r2SCAN-L run on SnPbS2 [Amm2] (remark: doubtful: it includes the strain energy of another functional's geometry) finished: enthalpy of formation = -0.6 eV per atom